hexagonal close-packed tin
functional: WC
remark: doubtful: it includes the strain energy of another functional's geometry
relative energy (diamond lattice taken as zero): -7.62 meV per atom